DFT results

β-Si3N4(0001) with 6.0 NH2 and 6.0 NH per nm², band of the Hf-N stretch of NH2 bonded to Hf (mixed with the rock of NH2 bonded to Hf and Si; motion of the slab's own bonds; one mode per cell) at the reacting site after the step N-HfCl3* + NH3 → N-HfCl2(NH2)* + HCl (earlier: HfCl4 binds at N-H and loses Cl as HCl), 1.5 nm² cell | PBEsol (remark: not checked against measurements; the product may have lower forms; less sure, as it couples to atoms that were held; rough, from few k-points) | IR intensity per cell summed over both in-plane directions 200 km/mol
two-atom system of uncharged Li and Mg in free space, zero of energy at infinitely separated atoms, lowest electronic state obtained | scalar-relativistic LDA (remark: not checked against measurements) | interaction energy at a separation of 0.25 Å 585.9 eV | interaction energy at a separation of 0.3 Å 411.4 eV | interaction energy at a separation of 0.35 Å 306.9 eV | interaction energy at a separation of 0.4 Å 236.2 eV | interaction energy at a separation of 0.45 Å 182.6 eV | interaction energy at a separation of 0.5 Å 140.9 eV
SiHSiH(a) → 2 SiH(a) over Ru(10-11) | harmonic transition-state theory on optB88-vdW//rev-vdW-DF2 (remark: the same calculation in rev-vdW-DF2 missed its lab check on barriers; an adsorbate has partly split) | log₁₀ of the forward rate constant kf (s⁻¹) at 200 °C 5.5 | log₁₀ of the forward rate constant kf (s⁻¹) at 300 °C 6.8 | log₁₀ of the forward rate constant kf (s⁻¹) at 400 °C 7.7
gas-phase reaction CH3CH2SH + cyclo[CH2SiH2CH2SiH2] → CH3CH2SSiH2CH2SiH2CH3, second reactant: a molecular model of a carbosilane ring of two Si; surface modeled: a low-k organosilicate | transition-state theory with Eckart tunneling on ωB97M-V//ωB97X-D3(BJ) (remark: not checked against measurements) | log10 of the per-collision reaction probability at 100 °C in the high-pressure limit -29.4 | log10 of the per-collision reaction probability at 200 °C in the high-pressure limit -24.4 | log10 of the per-collision reaction probability at 300 °C in the high-pressure limit -21.2 | log10 of the per-collision reaction probability at 400 °C in the high-pressure limit -18.9